PET-OMAD-S (machine-learned potential) gives Ga<sub>8</sub>PAs<sub>6</sub>Sb in Pmm2, orthorhombic (under biaxial strain of +1% in the (001) plane) an E<sub>strain</sub> of 1.390 meV per atom and a ⟨σ<sub>∥</sub>⟩ (tension positive) of 0.950 GPa.